Computed values

We ran hybrid DFT (HSE06) on a Hf atom (bonded to 6 O at 2.06 to 2.30 Å; 2.1 Å from the defect's centre; 4.0 Å into the orthorhombic Hf0.5Zr0.5O2 from the interface) at an O vacancy (charge -2; 4.5 Å into the orthorhombic Hf0.5Zr0.5O2 from the interface) in a stack of o-phase Hf$_{0.5}$Zr$_{0.5}$O$_{2}$(100) on an amorphous SiO$_{2}$ layer (remark: one small model of the interface; the alloy is an ordered stand-in) and found that its ground-state intrinsic atomic orbital charge q$_{IAO}$ of Hf is 1.30 e.
We ran hybrid DFT (HSE06) on a Hf atom (bonded to 5 O at 1.95 to 2.12 Å; 4.5 Å from the defect's centre; 1.3 Å into the amorphous HfO2 from the interface) at an O vacancy with added H (charge +3; 0.9 Å into the amorphous HfO2 from the interface) in a stack of amorphous SiO$_{2}$ capped with amorphous HfO$_{2}$ (remark: one small model of the interface; includes a wider rearrangement of the stack; atoms move off their sites; the passivant doesn't stay bonded at the defect) and found that its ground-state intrinsic atomic orbital charge q$_{IAO}$ of Hf is 1.59 e.
We ran hybrid DFT (HSE06) on a Hf atom (bonded to 5 O at 1.96 to 2.82 Å and 1 Si at 3.02 Å; 1.9 Å from the defect's centre; 0.6 Å into the amorphous SiO2 from the SiO2/HfO2 interface nearest the channel's upper face) at an O vacancy (charge 0; 0.1 Å into the amorphous SiO2 from the SiO2/HfO2 interface nearest the channel's upper face) in a stack of HfO$_{2}$/SiO$_{2}$ bilayer on (001) silicon (remark: one small model of the interface) and found that its ground-state intrinsic atomic orbital charge q$_{IAO}$ of Hf is 1.54 e.